Simulation summary

1. perovskite holmium manganite: hybrid DFT (HSE06) optical dielectric constant 4.92, RI 2.22, birefringence 0.084, sub-gap reflectivity R 0.143, electronic contribution to the polarizability 7.58 Å³ per formula unit
2. Ca3Sc2(SeO3)6 (R-3c): DFT (r2SCAN) Ca RMS displacement per axis at 0 K 0.051 angstrom, Sc RMS displacement per axis at 0 K 0.043 angstrom, Se RMS displacement per axis at 0 K 0.041 angstrom, O RMS displacement per axis at 0 K 0.062 angstrom
3. YAlCO (P63mc, no. 186): DFT (r2SCAN) (remark: signs depend on the cell's orientation) electro-optic tensor element r33 8.44 pm/V, electro-optic tensor element r51 -2.17 pm/V, electro-optic tensor element r13 -1.07 pm/V
4. CaPtP (Pmc21, no. 26): r2SCAN+SOC (remark: The undoped crystal's own electrons and holes change the coefficient by 10 μV/K or more up to 10²⁰ per cm³ at 300 K, up to 10²⁰ at 600 K and up to 10²¹ at 900 K, and the second set's often at heavier doping and lower temperature too. Those values, of which some even have their sign reversed, hang on the overlap, and on giving electrons and holes the same relaxation time. r2SCAN can close a real gap. HSE06 gives these bands no gap) intrinsic Saa(300 K) -52 μV/K, intrinsic Saa(600 K) -67 μV/K, intrinsic Saa(900 K) -68 μV/K, thermopower S (undoped, b direction, 300 K) -20 μV/K, thermopower S (undoped, b direction, 600 K) -34 μV/K, thermopower S (undoped, b direction, 900 K) -56 μV/K
5. HgGeSe (Pmn21, no. 31), electrons: HSE06+SOC peak τ-scaled power factor σS²/τ at 300 K under the constraint abs(S) ≥ 100 μV K⁻¹ 6.7 ×10¹⁰ W/(m K² s), peak τ-scaled power factor σS²/τ at 600 K under the constraint abs(S) ≥ 100 μV K⁻¹ 19 ×10¹⁰ W/(m K² s), peak τ-scaled power factor σS²/τ at 900 K under the constraint abs(S) ≥ 100 μV K⁻¹ 49 ×10¹⁰ W/(m K² s)
6. rhombohedral neodymium oxyfluoride, at a temperature of 300 K: DFT (r2SCAN) phonon thermal conductivity in the a direction inside one 100 nm grain 6.0 W m-1 K-1, single-grain lattice thermal conductivity κl (b axis, 100 nm grain) 6.0 W m-1 K-1, c-axis κph within one 100 nm crystallite 3.7 W m-1 K-1
7. HgZnSe2 (Pmn21, no. 31): r2SCAN and r2SCAN+rVV10 optical dielectric constant 9.09, ionic dielectric constant ε_ion 6.55, RI 3.02, birefringence 0.086, sub-gap reflectivity R 0.252, electronic contribution to the polarizability 17.7 Å³ per formula unit
8. HfSeS (P3m1, no. 156): HSE06+SOC intrinsic electrical conductivity divided by the relaxation time at 900 K 0.0052 ×10¹⁸ per Ω m s
9. fredrikssonite (Mg2MnO2(BO3)): hybrid DFT (HSE06) optical dielectric constant 3.45, RI 1.86, birefringence 0.192, sub-gap reflectivity R 0.090, electronic contribution to the polarizability 9.16 Å³ per formula unit; vs observed: refractive index 1.99 (fredrikssonite, at 589 nm, greatest principal value)
10. Ho3GaO6 (Cmc21, no. 36): DFT (r2SCAN) specific isochoric heat capacity cv at T = 298 K 0.298 J/(g K)
11. Mg3Hf2ZrN6 (C2/m, no. 12), at a temperature of 600 K: DFT (r2SCAN) median mean free path Λ of thermal energy carriers 30 nm, median heat-carrier speed 4.0 km/s, κ-weighted median phonon relaxation time 6.8 ps
12. SrCaSi (Pnma, no. 62), at a temperature of 300 K: DFT (r2SCAN) phonon frequency below which 50% of the heat is carried 46 cm⁻¹, phonon frequency below which 90% of the heat is carried 160 cm⁻¹
13. CuPtTeO6 (C2/c, no. 15): DFT (r2SCAN) phonon free energy Fph(50 K) 73 meV/atom, phonon free energy Fph(100 K) 71 meV/atom, phonon free energy Fph(200 K) 63 meV/atom, phonon free energy Fph(298 K) 48 meV/atom, phonon free energy Fph(600 K) -32 meV/atom, phonon free energy Fph(1000 K) -193 meV/atom
14. CuAl3P2Se2 (P-4m2), electrons: r2SCAN+SOC (remark: The undoped crystal's own electrons and holes change the coefficient by 10 μV/K or more up to 10¹⁸ per cm³ at 900 K, and the second set's often at heavier doping and lower temperature too. Those values hang on the gap, and on giving electrons and holes the same relaxation time. r2SCAN usually makes a gap too narrow. HSE06 gives these bands a gap of 1.87 eV) maximum PF/τ at 300 K 7.3 ×10¹⁰ W/(m K² s), maximum PF/τ at 600 K 21 ×10¹⁰ W/(m K² s), maximum PF/τ at 900 K 37 ×10¹⁰ W/(m K² s)
15. O-form phosphorus pentoxide: DFT (r2SCAN) (remark: signs depend on the cell's orientation) SHG coefficient d33 0.42 pm/V, SHG coefficient d31 0.39 pm/V, SHG coefficient d32 0.32 pm/V
16. Ca2ZrSi4O12 (P21/m, no. 11): DFT (r2SCAN) optical dielectric constant 2.80, ionic dielectric constant ε_ion 6.97, RI 1.67, birefringence 0.011, sub-gap reflectivity R 0.063, electronic contribution to the polarizability 22.9 Å³ per formula unit; vs observed: Ca2ZrSi4O12 (phase not stated): refractive index 1.653 (at 589 nm, least principal value)